First-principles data

Formula & Symmetry & System & Method & Remark & Result & measured \\
\hline
WC-type niobium nitride & - & (11-20) biaxial strain, ε = -2% & LDA (VWN) & - & density of states within about 0.2 eV of the Fermi level 0.123 states/eV per atom & - \\
LiAg2Al & Fm-3m & - & DFT-LDA & without LO-TO splitting & highest zone-center phonon frequency 378 cm-1 & - \\
KYS2 & R-3m & - & GGA-PBEsol & - & shear modulus (Hill average) 30.26 GPa; Young's modulus (Hill average) 74.82 GPa; elastic constant C11 97.21 GPa; elastic constant C12 26.09 GPa; elastic constant C13 26.01 GPa & - \\
NbC (niobium carbide) & P-6m2, No. 187 & lattice parameters set to MoC values & GGA-PBEsol & - & phonon-limited resistivity at 300 K 28 μΩ cm & unstrained NbC (Fm-3m): resistivity 19 μΩ cm \\